Calculated properties

According to r2SCAN, Nb4AuC2S [P-6m2] has a L* (CIELAB colour) of 78, an a* of 2, a CIE 1976 b* coordinate of 4 and a metric chroma C*ab of 5.
At the r2SCAN level, CaPd4ZnSb2 [R-3m] shows a real permittivity ε′ at 633 nm of -0.10 and an absorptive part ε2 of the complex permittivity for 633 nm light of 18.